Within HISS, an O vacancy near the interface of m-HfO₂(001) on a-SiO₂ (0.2 Å from interface 1 in m-HfO₂) (remark: one site in one model; a metastable level in HSE06; the same calculation in HSE06 missed its lab check) is found to have a Fermi level above the monoclinic HfO₂ VBM at which charge states +1 and 0 have equal formation energy of 3.30 eV.